Computed values

1. bare Cu(111), surface Cu atom (bonded to 9 Cu, and to Si of the adsorbate; level with the adsorbate-free surface's top heavy atom; one of 2 alike) beside reacted SiH2I2 (split into H2ISi (on Cu) and I (on Cu)), coverage 1.14 per nm²: r2SCAN+rVV10 (remark: other products may be lower) minimum bond distance r$_{min}$(Cu–Cu) 2.49 Å, max. Cu-Cu bond distance 2.54 Å, Cu–Si bond length to the adsorbate 2.52 Å